Computed values

| crystal | symmetry | case | method | result |
|---|---|---|---|---|
| Al₄MgY | F4̄3m | using the CaMgAl₄ cell parameters | MACE-MPA-0 (machine-learned potential) | G_VRH 26.96 GPa; polycrystalline Young's modulus (Hill) 70.37 GPa; elastic stiffness constant C11 98.12 GPa; elastic stiffness constant C12 41.10 GPa; elastic stiffness constant C44 25.98 GPa; Poisson's ratio (Voigt–Reuss–Hill average) 0.305 |
| Li2Ni3As | R-3m | - | PET-OMat-S (machine-learned potential) | G_VRH 52.70 GPa; polycrystalline Young's modulus (Hill) 135.6 GPa; elastic stiffness constant C11 172.3 GPa; elastic stiffness constant C12 57.01 GPa; elastic stiffness constant C13 73.91 GPa; elastic stiffness constant C33 203.7 GPa |
| Co₂TiZr | P4/mmm | P4/mmm ordering, 67% unlike pairs | PET-OMat-S (machine-learned potential) | G_VRH 51.00 GPa; polycrystalline Young's modulus (Hill) 135.4 GPa; highest phonon frequency at q = 0 for the cell used in the calculation 271.9 cm^-1; energy relative to the Fm3̄m ordering 2.637 meV atom⁻¹; Poisson's ratio (Voigt–Reuss–Hill average) 0.328; polycrystalline longitudinal sound velocity 5.254 km/s |
| rock-salt GeS | Fm3̄m | at p = 2 GPa | rev-vdW-DF2 | G_VRH 53.00 GPa; polycrystalline Young's modulus (Hill) 128.2 GPa; elastic stiffness constant C11 201.8 GPa; elastic stiffness constant C44 34.75 GPa |
| Ta3W2Ru | Cmmm | - | PET-OMat-S (machine-learned potential) | G_VRH 101.8 GPa; polycrystalline Young's modulus (Hill) 268.4 GPa; Poisson's ratio (Voigt–Reuss–Hill average) 0.318; polycrystalline longitudinal sound velocity 4.769 km/s; transverse acoustic velocity v_T in polycrystalline form 2.465 km/s; Debye temperature from elastic wave velocities 321.4 K |
| Zr6RuSi2 | P-62m | - | SevenNet-l3i5 (machine-learned potential) | G_VRH 40.14 GPa; polycrystalline Young's modulus (Hill) 108.2 GPa; elastic stiffness constant C11 189.2 GPa; elastic stiffness constant C12 101.4 GPa; elastic stiffness constant C13 98.37 GPa; elastic stiffness constant C33 125.8 GPa |
| NiCuRu₄Ta₂ | P4/mmm | - | SevenNet-0 (machine-learned potential) | G_VRH 40.02 GPa; polycrystalline Young's modulus (Hill) 113.8 GPa; elastic stiffness constant C11 283.2 GPa; elastic stiffness constant C12 213.9 GPa; elastic stiffness constant C13 227.9 GPa; elastic stiffness constant C33 301.9 GPa |
| MgS | P63mc | started as P63mc | PET-OMAD-S (machine-learned potential) | G_VRH 17.45 GPa; polycrystalline Young's modulus (Hill) 47.39 GPa; elastic stiffness constant C11 80.90 GPa; elastic stiffness constant C12 47.64 GPa; elastic stiffness constant C13 38.84 GPa; elastic stiffness constant C33 89.02 GPa |